Computed values

| Crystal | Space group | System | Theory | Remark | Result |
|---|---|---|---|---|---|
| ScSb3Se4Te2 | Cm | -2% uniaxial strain along [010] | r2SCAN+rVV10 | - | calculated minimum direct band gap 0.880 eV |
| Cd2Pb4O4BrCl3 | P1 | (010) plane strained biaxially by -0.75% | r2SCAN+rVV10 | - | average electron effective mass 0.47 m0 |
| VCsAs2O7 | C2 | (010) plane strained biaxially by +4.5% | LAK | - | net magnetic moment μ 0.18 μB per atom |
| GaBi3S3Te3 | Pm | - | GW (G₀W₀@r2SCAN) | - | calculated bandgap 1.09 eV |
| Ge6Si5C3 | Cm | at 6 GPa | r2SCAN | - | electronic density of states near the Fermi level (within about 0.4 eV) 0.057 states/eV per atom |
| InB3N2P2 | Pm | - | PET-MAD-S 1.6 (machine-learned potential) | without LO-TO splitting | ω_max(Γ) 1168 1/cm |
| PdP2F12 | P-1 | - | r2SCAN+rVV10 | - | ΔEf -2.48 eV/atom |
| PbAu6Ti | C2/m | - | PBEsol | - | calculated bandgap 0.00 eV |
| Ag2PdSn | P3m1 | - | LAK | doubtful: it includes the strain energy of another functional's geometry | ΔEf 0.06 eV/atom |
| MoNbS4 | Amm2 | - | HISS | doubtful: it includes the strain energy of another functional's geometry | energy relative to the Pmmn ordering 10.76 meV/atom |
| BiIn3Ag12 | Im-3m | - | TM | doubtful: it includes the strain energy of another functional's geometry | ΔEf -0.03 eV/atom |
| Ni2Pd2Hf3P4 | Pm | - | MACE-MPA-0 (machine-learned potential) | - | frequency of the lowest Γ-point optical mode (negative values denote imaginary frequencies) 77.88 1/cm |